First-principles data

When an orthorhombic OsP₂(101)/rock-salt LiI(100) stack is calculated with r2SCAN+rVV10 with HSE06 band edges, the valence-band edge of OsP₂ above that of LiI is 1.65 eV and the conduction-band edge of OsP₂ above that of LiI is -1.93 eV.
We ran r2SCAN+rVV10 with HSE06 band edges on a hexagonal BN(0001)/cubic BAs(110) stack, lattice match 3 and found that its valence-band edge of BN above that of BAs is -1.38 eV and its conduction-band edge of BN above that of BAs is 2.38 eV.
We ran r2SCAN+rVV10 with HSE06 band edges on a tetragonal CuAlS₂(101)/rhombohedral YOF(0001) stack and found that its valence-band edge of CuAlS₂ above that of YOF is 2.60 eV and its conduction-band edge of CuAlS₂ above that of YOF is -0.919 eV.
We ran r2SCAN+rVV10 with HSE06 band edges on F-43m GaSb(110) on I-42d CuGaSe2(101) and found that its valence-band edge of GaSb above that of CuGaSe₂ is 0.853 eV and its conduction-band edge of GaSb above that of CuGaSe₂ is 0.104 eV.
When P4mm BaTiO3(110) on I-42d CuInS2(110) is calculated with r2SCAN+rVV10 with HSE06 band edges, the valence-band edge of BaTiO₃ above that of CuInS₂ is -2.31 eV and the conduction-band edge of BaTiO₃ above that of CuInS₂ is -0.209 eV.
We ran r2SCAN+rVV10 with HSE06 band edges on a trigonal Ge₂Sb₂Te₅(0001)/orthorhombic RuGa₂(010) stack and found that its valence-band edge of Ge₂Sb₂Te₅ above that of RuGa₂ is -0.429 eV and its conduction-band edge of Ge₂Sb₂Te₅ above that of RuGa₂ is -0.686 eV.
We ran r2SCAN+rVV10 with HSE06 band edges on Immm Na2PtO2(001) on P42/mnm SnO2(110), fit 3 and found that its valence-band edge of Na₂PtO₂ above that of SnO₂ is 2.87 eV and its conduction-band edge of Na₂PtO₂ above that of SnO₂ is 3.21 eV.
We ran r2SCAN+rVV10 with HSE06 band edges on a cubic LaN(100)/cubic SrS(100) stack and found that its valence-band edge of LaN above that of SrS is 1.58 eV and its conduction-band edge of LaN above that of SrS is -1.19 eV.